Simulation summary

With rev-vdW-DF2, we obtain for Al[CH3CH(CH2)CH3]3 adsorbate on Al3Sc(111) with mixed Al/Sc termination a shortest adsorbate-surface Al-Al bond length of 2.81 angstrom, a minimum adsorbate–surface Al–Sc distance of 3.19 angstrom, a minimum adsorbate–surface C–Sc distance of 2.46 angstrom, a minimum adsorbate–surface H–Sc distance of 2.12 angstrom, a maximum Al-C bond length within the adsorbate of 2.06 angstrom and a longest C–C bond in the adsorbed species of 1.55 angstrom.
Calculations on Al(N(CH3)2) adsorbed on Al-terminated RuAl(100) with rev-vdW-DF2 yield a shortest adsorbate-surface Al-Al bond length of 2.74 angstrom, a minimum adsorbate–surface N–Al distance of 2.00 angstrom, a d(Al–N) in the adsorbate of 2.03 angstrom and a d(C–N) in the adsorbate of 1.48 angstrom.